Q: What does RPBE-D3(0) on r²SCAN+rVV10 geometries give for one H atom + free-standing SV graphene (one C vacancy) (remark: r2SCAN+rVV10 missed the one such barrier measured; only between two bound sites, not for getting free; leaving the opening costs more; partly strain, at r2SCAN+rVV10's lattice constant)?
A: The energy barrier for passing through the sheet from the landing site is 0.78 eV.